Calculated properties

Compound	System	Theory	Remark	Result
acetylacetone (enol) adsorbed on TiN(111), with a full layer of NH in the places of the next N	molecular adsorbate, areal density 1.08 nm⁻²	r2SCAN+rVV10	an idealized termination	surface deformation energy 0.05 eV; adsorbate deformation energy 0.01 eV; interaction energy of the strained adsorbate and surface in the distortion/interaction analysis -0.67 eV; nonlocal dispersion contribution to the adsorption energy -0.43 eV
O3 on aminated monoclinic HfO2(001) bearing 3.8 nm⁻² bridging NH2 and 3.8 nm⁻² bridging OH	molecular adsorbate, areal density 0.95 nm⁻²	r2SCAN+rVV10	the surface is metastable, as it has a lower form; at best metastable, as a reacted form is lower in r2SCAN+rVV10; a bond of the surface opens	surface deformation energy 2.06 eV; adsorbate deformation energy 1.18 eV; interaction energy of the strained adsorbate and surface in the distortion/interaction analysis -4.48 eV; nonlocal dispersion contribution to the adsorption energy -0.18 eV; adsorption-induced change in zero-point energy 0.07 eV; highest harmonic wavenumber of the adsorbate 976 cm-1
H2S adsorbed on Si(111), with one CH3 on each top Si atom	coverage 0.87 per nm², intact	r2SCAN+rVV10	-	surface deformation energy 0.00 eV; adsorbate deformation energy 0.00 eV; interaction energy of the strained adsorbate and surface in the distortion/interaction analysis -0.14 eV; nonlocal dispersion contribution to the adsorption energy -0.08 eV; adsorption-induced change in zero-point energy 0.03 eV; highest harmonic wavenumber of the adsorbate 2701 cm-1
CF adsorbed on α-cristobalite SiO2(101) with 4.9 single silanols per nm²	coverage 0.61 per nm², intact	r2SCAN+rVV10	at best metastable, as a reacted form is lower in r2SCAN+rVV10	surface deformation energy 0.18 eV; adsorbate deformation energy 0.01 eV; interaction energy of the strained adsorbate and surface in the distortion/interaction analysis -0.61 eV; nonlocal dispersion contribution to the adsorption energy -0.09 eV; adsorption-induced change in zero-point energy 0.05 eV; highest harmonic wavenumber of the adsorbate 1234 cm-1
AlMe3 adsorbed on AlN(0001), with OH on three in four of the top Al atoms and H2O on the rest	coverage 1.00 per nm², intact	r2SCAN+rVV10	the slab has an unscreened polarization field; the surface is metastable, as it has a lower form	surface deformation energy 0.50 eV; adsorbate deformation energy 0.69 eV; interaction energy of the strained adsorbate and surface in the distortion/interaction analysis -2.58 eV; nonlocal dispersion contribution to the adsorption energy -0.35 eV
SOCl2/m-ZrO2(-111) (clean surface)	molecular adsorbate, areal density 0.75 nm⁻²	r2SCAN+rVV10	at best metastable, as a reacted form is lower in r2SCAN+rVV10	surface deformation energy 1.33 eV; adsorbate deformation energy 1.13 eV; interaction energy of the strained adsorbate and surface in the distortion/interaction analysis -3.70 eV; nonlocal dispersion contribution to the adsorption energy -0.37 eV; adsorption-induced change in zero-point energy 0.03 eV; highest harmonic wavenumber of the adsorbate 1033 cm-1
hydroxylated bixbyite Y2O3(111) (3.1 bridging OH per nm²) with adsorbed NH3	molecular adsorbate, areal density 0.52 nm⁻²	r2SCAN+rVV10	a bond of the surface opens	surface deformation energy 0.23 eV; adsorbate deformation energy 0.02 eV; interaction energy of the strained adsorbate and surface in the distortion/interaction analysis -1.10 eV; nonlocal dispersion contribution to the adsorption energy -0.11 eV; adsorption-induced change in zero-point energy 0.09 eV; highest harmonic wavenumber of the adsorbate 3591 cm-1
C2H6 on bare C54-phase TiSi2(001)	molecular adsorbate, areal density 0.64 nm⁻²	r2SCAN+rVV10	the thin slab distorts; the surface is metastable, as it has a lower form	surface deformation energy 0.03 eV; adsorbate deformation energy 0.02 eV; interaction energy of the strained adsorbate and surface in the distortion/interaction analysis -0.48 eV; nonlocal dispersion contribution to the adsorption energy -0.19 eV
SiH2Cl2 adsorbed on bare bixbyite In2O3(111)	coverage 0.56 per nm², intact	r2SCAN+rVV10	at best metastable, as a reacted form is lower in r2SCAN+rVV10	surface deformation energy 0.35 eV; adsorbate deformation energy 1.39 eV; interaction energy of the strained adsorbate and surface in the distortion/interaction analysis -2.73 eV; nonlocal dispersion contribution to the adsorption energy -0.30 eV; adsorption-induced change in zero-point energy 0.01 eV; highest harmonic wavenumber of the adsorbate 2232 cm-1
MgCp2 adsorbed on a free monolayer of MoS2	molecular adsorbate, areal density 0.72 nm⁻²	r2SCAN+rVV10	-	surface deformation energy 0.00 eV; adsorbate deformation energy 0.00 eV; interaction energy of the strained adsorbate and surface in the distortion/interaction analysis -0.52 eV; nonlocal dispersion contribution to the adsorption energy -0.36 eV
3-hexyne adsorbed on hydroxylated α-Al2O3(0001), with 15.3 bridging OH per nm²	molecular adsorbate, areal density 0.73 nm⁻²	r2SCAN+rVV10	-	surface deformation energy 0.03 eV; adsorbate deformation energy 0.01 eV; interaction energy of the strained adsorbate and surface in the distortion/interaction analysis -0.81 eV; nonlocal dispersion contribution to the adsorption energy -0.38 eV
SiH2Cl2 adsorbed on the clean RuAl(110) surface	molecular adsorbate, areal density 1.00 nm⁻²	r2SCAN+rVV10	at best metastable, as a reacted form is lower in r2SCAN+rVV10	surface deformation energy 0.07 eV; adsorbate deformation energy 0.01 eV; interaction energy of the strained adsorbate and surface in the distortion/interaction analysis -0.97 eV; nonlocal dispersion contribution to the adsorption energy -0.38 eV; adsorption-induced change in zero-point energy 0.02 eV; highest harmonic wavenumber of the adsorbate 2273 cm-1
N2H4 adsorbed on bare anatase TiO2(101)	coverage 0.86 per nm², intact	r2SCAN+rVV10	-	surface deformation energy 0.23 eV; adsorbate deformation energy 0.13 eV; interaction energy of the strained adsorbate and surface in the distortion/interaction analysis -1.82 eV; nonlocal dispersion contribution to the adsorption energy -0.21 eV; adsorption-induced change in zero-point energy 0.10 eV; highest harmonic wavenumber of the adsorbate 3516 cm-1
Ti(NMe2)4 adsorbed on Si0.5Ge0.5(100)-(2×1), with one Cl on each dimer atom	molecular adsorbate, areal density 0.82 nm⁻²	r2SCAN+rVV10	the gap nearly closes, so it's sensitive to the cell and method; one random arrangement of the alloy; at best metastable, as a reacted form is lower in r2SCAN+rVV10	surface deformation energy 0.00 eV; adsorbate deformation energy 0.02 eV; interaction energy of the strained adsorbate and surface in the distortion/interaction analysis -0.61 eV; nonlocal dispersion contribution to the adsorption energy -0.45 eV
BF3 on O-precovered W(110) (half monolayer, threefold hollows, 2×1 periodicity)	molecular adsorbate, areal density 0.88 nm⁻²	r2SCAN+rVV10	-	surface deformation energy 0.28 eV; adsorbate deformation energy 1.60 eV; interaction energy of the strained adsorbate and surface in the distortion/interaction analysis -2.62 eV; nonlocal dispersion contribution to the adsorption energy -0.27 eV; adsorption-induced change in zero-point energy 0.02 eV; highest harmonic wavenumber of the adsorbate 1325 cm-1
atomic H on bare beta-Si3N4(10-10)	at an adsorbate coverage of 0.76 per square nanometre	r2SCAN+rVV10	-	surface deformation energy 0.98 eV; interaction energy of the strained adsorbate and surface in the distortion/interaction analysis -4.85 eV; nonlocal dispersion contribution to the adsorption energy 0.01 eV; adsorption-induced change in zero-point energy 0.24 eV; highest harmonic wavenumber of the adsorbate 2229 cm-1